First-principles data

1. tetragonal Tl₂HfI₅Cl (I4mm): HSE06 calculated minimum direct band gap 2.55 eV, calculated energy gap including spin-orbit interaction 2.29 eV, calculated minimum vertical band gap in the presence of SOC 2.29 eV
2. tetragonal BiOS (I4/mmm): GW (G₀W₀@r2SCAN) calculated minimum direct band gap 1.77 eV, quasiparticle weight at the valence band maximum 0.76, Z(CBM) 0.81, calculated energy gap including spin-orbit interaction 1.02 eV, calculated minimum vertical band gap in the presence of SOC 1.59 eV